Calculated properties

Task: estimate the r2SCAN+SOC result for Li2ZnS2 in #156.
Answer: valence split off energy 0.070 eV, valence spin splitting 0.00 meV and conduction spin splitting 0.00 meV

Task: estimate the r2SCAN+SOC result for chalcopyrite LiAlTe2.
Answer: valence split off energy 0.83 eV, valence spin splitting 6 meV, valence spin splitting coefficient α 0.21 eV Å and conduction spin splitting 0.00 meV

Q: What does r2SCAN+SOC give for Sr3B2N4 in Pm-3m?
A: The valence split off energy is 0.025 eV, the valence spin splitting is 0.00 meV, the valence spin splitting coefficient α is 0.00 eV Å, the conduction spin splitting is 0.00 meV and the conduction spin splitting coefficient α is 0.00 eV Å.

Q: What does r2SCAN+SOC give for ZnIn3AsTe4 in P1?
A: The valence split off energy is 0.73 eV, the valence spin splitting is 0.00 meV, the valence spin splitting coefficient α is 0.10 eV Å, the conduction spin splitting is 0.00 meV and the conduction spin splitting coefficient α is 0.22 eV Å.

Task: estimate the r2SCAN+SOC result for Ag3NbSe4 in #215.
Answer: valence split off energy 0.065 eV, valence spin splitting 0.00 meV and conduction spin splitting 0.00 meV

Task: estimate the r2SCAN+SOC result for RbK2SeF in #123.
Answer: valence split off energy 0.31 eV, valence spin splitting 0.00 meV, valence spin splitting coefficient α 0.00 eV Å, conduction spin splitting 0.00 meV and conduction spin splitting coefficient α 0.00 eV Å

Task: estimate the r2SCAN+SOC result for Cs2NaAlCl6 in Fm-3m.
Answer: valence split off energy 0.067 eV, valence spin splitting 0.00 meV, valence spin splitting coefficient α 0.00 eV Å, conduction spin splitting 0.00 meV and conduction spin splitting coefficient α 0.00 eV Å

Task: estimate the r2SCAN+SOC result for YCuTe2 in #10.
Answer: valence split off energy 0.69 eV, valence spin splitting 0.00 meV, valence spin splitting coefficient α 0.00 eV Å, conduction spin splitting 0.00 meV and conduction spin splitting coefficient α 0.00 eV Å

Q: What does r2SCAN+SOC give for NaLa5S8 in #82?
A: The valence split off energy is 0.16 eV, the valence spin splitting is 0.00 meV and the conduction spin splitting is 0.00 meV.

Q: What does r2SCAN+SOC give for LiLaOSe in #129?
A: The valence split off energy is 0.38 eV, the valence spin splitting is 0.00 meV, the valence spin splitting coefficient α is 0.00 eV Å, the conduction spin splitting is 0.00 meV and the conduction spin splitting coefficient α is 0.00 eV Å.

Q: What does r2SCAN+SOC give for Sr8As5H in #82?
A: The valence split off energy is 0.18 eV, the valence spin splitting is 0.00 meV and the conduction spin splitting is 0.00 meV.

Task: estimate the r2SCAN+SOC result for TiFeIrAl in #216.
Answer: valence split off energy 0.14 eV, valence spin splitting 14 meV, conduction spin splitting 0.00 meV and conduction spin splitting coefficient α 0.11 eV Å

Q: What does r2SCAN+SOC give for HfFeRuSi in F-43m?
A: The valence split off energy is 0.019 eV, the valence spin splitting is 0.00 meV and the conduction spin splitting is 0.00 meV.

Q: What does r2SCAN+SOC give for KRa2IO6 in #225?
A: The valence split off energy is 0.018 eV, the valence spin splitting is 0.00 meV, the valence spin splitting coefficient α is 0.00 eV Å, the conduction spin splitting is 0.00 meV and the conduction spin splitting coefficient α is 0.00 eV Å.

Q: What does r2SCAN+SOC give for La3RhO6 in #148?
A: The valence split off energy is 0.19 eV, the valence spin splitting is 0.00 meV, the valence spin splitting coefficient α is 0.00 eV Å, the conduction spin splitting is 0.00 meV and the conduction spin splitting coefficient α is 0.00 eV Å.

Task: estimate the r2SCAN+SOC result for Rb6BrF5 in C2/m.
Answer: valence split off energy 0.38 eV, valence spin splitting 0.00 meV, valence spin splitting coefficient α 0.00 eV Å, conduction spin splitting 0.00 meV and conduction spin splitting coefficient α 0.00 eV Å